DFT-r2SCAN run on tetragonal MgGaAlSnN4 in I-4 finished: E_form = -0.79 eV per atom
DFT-r2SCAN run on monoclinic Li4Cu2SbAsS8 in Cm finished: E_form = -0.66 eV per atom
r2SCANh run on Mg2ZnAs2 in P42mc finished: E_form = -0.60 eV per atom
r2SCANh run on orthorhombic silver sulphide in Cmcm finished: E_form = -0.16 eV per atom; vs experiment: Ag2S (β, acanthite, P21/c): formation enthalpy = -7.6 kcal/mol
DFT-r2SCAN run on Zr10As11 in P-6m2 finished: E_form = -1.23 eV per atom
r2SCAN+U run on wulfenite (lead(II) molybdate) in I41/a finished: E_form = -1.88 eV per atom; vs experiment: formation enthalpy = -1051.9 kJ/mol (wulfenite, 298.15 K)
r2SCAN+D4 run on trigonal Sb3AsTe2 in P-3m1 finished: E_form = -0.04 eV per atom
DFT-r2SCAN run on monoclinic BeAl4SbAs3Te in Cm finished: E_form = -0.49 eV per atom
DFT-PBEsol run on tetragonal La7Ni16 in I-42m finished: E_form = -0.33 eV per atom
r2SCAN+rVV10 run on cubic Nb2IF4 in Im-3m finished: E_form = -2.50 eV per atom
DFT-r2SCAN run on trigonal Ga2Ti4N3 in P-3m1 finished: E_form = -1.42 eV per atom
DFT-r2SCAN run on hexagonal MgMoN2 in P-6m2 finished: E_form = -1.02 eV per atom
DFT-r2SCAN run on rhombohedral NbIr3Zn2 in R-3m, non-spin-polarized finished: E_form = -0.46 eV per atom
HSEsol run on cubic Zn24Be7SnTe32 in P-43m finished: E_form = -0.52 eV per atom
DFT-r2SCAN run on trigonal Ca2MnAl2GeSi2 in P3m1 finished: E_form = -0.35 eV per atom
DFT-r2SCAN run on Ti2Mo6Al in P-3m1 finished: E_form = -0.08 eV per atom